First-principles data

[r2SCAN + T-matrix] zinc-blende InAs (F-43m), C_As defect, charge -1 (remark: not checked against measurements; the defect's scattering is probably a little low; a charged defect's resonance can depend on the cell's size; the host's gap nearly or wholly closes in this functional): frequency of the lowest phonon-scattering resonance, sharp or broad, determined from scattering phase shifts = 2.3 THz
[LAK on r2SCAN geometries] InAlP2 (space group P-4m2) in which Mg replaces 6.25% of the Al atoms (6.8×10²⁰ cm⁻³), ordered alloy, periodic array of neutral dopants, at the undoped r2SCAN lattice, no spin-orbit coupling (remark: not checked against measurements): Fermi level position below the valence band maximum = 0.184 eV, ε_c − ε_F = 2.510 eV
[transition-state theory with Eckart tunneling on PW6B95-D3(BJ)//ωB97X-D3(BJ)] gas-phase protolysis of the rhodium amidinate Rh(Me-amd)(CO)2 by N2H4 to give Rh(NH2NH)(CO)2 + HMe-amd, HMe-amd: N,N'-dimethylacetamidine, Me-amd: N,N'-dimethylacetamidinate (remark: the same calculation in ωB97M-V missed its lab check on rates; overstated, as the saddle lies below the reactants): log10 k at 100 °C (high-pressure limit, k in cm³ molecule⁻¹ s⁻¹) = -13.9, log10 k at 200 °C (high-pressure limit, k in cm³ molecule⁻¹ s⁻¹) = -14.0, log10 k at 300 °C (high-pressure limit, k in cm³ molecule⁻¹ s⁻¹) = -14.1, log10 k at 400 °C (high-pressure limit, k in cm³ molecule⁻¹ s⁻¹) = -14.2
[r²SCAN] tantalum-doped anatase TiO2 (I41/amd), 3.12% Ti-site substitution, 9.1×10²⁰ cm⁻³, periodic array of neutral dopants, at the undoped r2SCAN lattice, no spin-orbit coupling (remark: the same calculation in HSE06 missed its lab check): calculated dopant-induced band-gap change ΔE_g between host-derived band edges = 0.068 eV
[r2SCAN on HSE06 geometries] cubic BN, substitutional vanadium on the boron site, charge 0, spin 1, about Td symmetry, nucleus: N with 4 B at 1.54 to 1.57 Å, 3.98 Å from the atom with the most spin, mean of 12 alike: ¹⁴N nuclear quadrupole coupling constant = -0.37 MHz, N↑ − N↓ in the atom's Voronoi cell = 0.001 electrons
[LAK on r2SCAN geometries] a-GaZnO (Ga:Zn = 1:1), O atom (bonded to 3 Ga; 2.63 Å from the defect) at interstitial H (charge -1; as H on metal; nearest metals Ga at 1.5 Å, Zn at 2.1 Å, Ga at 2.7 Å, Zn at 2.9 Å and Ga at 3.1 Å) (remark: such values missed their lab check; a learned potential made the glass; usually not the lowest form at this charge): ¹⁷O quadrupole coupling constant (C_Q) = 4.63 MHz
[GGA-PBEsol] hydroxylated (-111)-oriented monoclinic HfO2 surface with 2.3 × 10¹⁴ terminal and 2.3 × 10¹⁴ bridging OH per cm², band of the O-H stretch of hydrogen-bonded OH bonded to two Hf (one mode per cell) at the reacting site before the step O-H* + InMe3 → O-InMe2* + CH4, 1.3 nm² cell: mean bond length ⟨r⟩ of the stretching bonds = 1.030 Å
[RPBE//rev-vdW-DF2] loss of one H atom from adsorbed CH3CH(CH3)OH to the Mo(110) surface, leaving CH3C(CH3)OH* and H*, at an iodine precoverage of 5.3 atoms per nm², 1.12 nm² cell (remark: the layer rearranges into a higher form than its reference, and a lower one may exist): E_TS − E(gas-phase reactant) = 2.55 eV, change in apparent activation energy relative to the clean surface, both measured from the gas phase = 1.58 eV
[LAK on r2SCAN geometries] amorphous In-Zn oxide (In:Zn = 1:2), O atom (bonded to 2 In and 3 Zn at 2.08 to 2.29 Å), defect-free, quenched sample 7 (remark: such values missed their lab check; a learned potential made the glass): ¹⁷O quadrupole coupling constant (C_Q) = -2.51 MHz
[HSE06 on r2SCAN geometries] a-InZnO (In:Zn = 2:1), Zn atom (bonded to 4 O; 3.84 Å from the defect) at an O vacancy with one H 2.8 Å away (charge -1; as H on metal; the missing O was bonded to 3 In; the metals nearest to the vacant site are In at 1.4 Å, Zn at 2.0 Å, Zn at 2.4 Å, In at 2.5 Å and Zn at 3.2 Å) (remark: such values missed their lab check; a learned potential made the glass; the structure isn't a minimum in HSE06; it may ionize in a larger cell; metals trap two of the electrons, and in HSE06 such forms are almost never as stable as charge +1): C_Q(⁶⁷Zn) = 18.0 MHz
[HSE] 4H-SiC (P6_3mc), (F_i + Ti_Si) complex, 4H polytype, charge 0, spin 1/2, on the quasi-cubic site of Si, about Cs symmetry, nucleus: Si with 4 C at 1.81 to 1.96 Å and 1 Ti at 2.58 Å, 2.58 Å from the atom with the most spin (remark: this charge is never the stable one; rough, as it's sensitive to the k-mesh; the isotropic part lacks core polarization): ²⁹Si A-tensor principal component of least magnitude = -0.07 MHz, intermediate-magnitude principal value of the ²⁹Si hyperfine tensor = -0.70 MHz, ²⁹Si principal hyperfine coupling constant of largest magnitude = -3.12 MHz
[r2SCAN+rVV10] unpassivated GaP(110) surface, etch step *GaF2 + F2(g) → *GaF2-F + F (on 1 P), where F is shared with Ga (F2 splitting its F-F bond; once the site has reacted with 2 F2), 1.25 nm² cell (remark: a surface atom is also pulled from its site): zero-point term in the energy of reaction, referenced to the separated reactants = 0.05 eV
[r2SCAN+rVV10] unsupported 6-cation-layer HfO2 (-111) slab cleaved from the monoclinic P21/c phase, bare, doped with 2 Sc for Hf and 1 O vacancy per 44 Å² cell, dopants in the second cation layer (remark: not checked against measurements; includes a move of the O vacancy to the surface): site-averaged scandium effective coordination number = 6.45, d_min(Sc–V_O) = 4.68 Å, bond-vector change averaged over bonds far from the dopants = 0.05 Å
[rev-vdW-DF2] the reaction AlH(CH3)2I* → AlH(CH3)I* + CH3* on Al/Cu-terminated η2-CuAl(001) (axes b < c < a) (remark: this method missed its lab check; the saddle is mainly another motion than the bond's breaking): activation energy (E_a) relative to the adsorbed reactant state = 0.72 eV
[HISS] tetragonal SrTiO3, Co_Ti defect, net spin 3 μB at charge 0 and 4 μB at charge -1, in a metastable form at charge 0 (remark: depends on the cell's size; may include a distortion of the host itself; from an extrapolated curve; such values missed their lab check): reorganization energy in charge state 0, from the optimized geometry of charge state -1 = 1.27 eV, dimensionless Huang–Rhys coupling constant S for the defect relaxing in charge state 0 from its charge -1 geometry = 32
[DFT-LDA] polar orthorhombic ZrO2 (space group 29) with cation-site Ba at 6.25% and compensating O vacancies on 3.12% of the O sublattice, clamped to the polar phase's (111) plane at +2% biaxial strain, in its own lowest orientation, one quasi-random Zr30Ba2O62 cell (remark: not checked against measurements; the polar phase is strongly distorted; the best-oriented polar phase is strongly distorted): total energy relative to the ferroelectric orthorhombic (Pca2_1) film = 0.0 meV per formula unit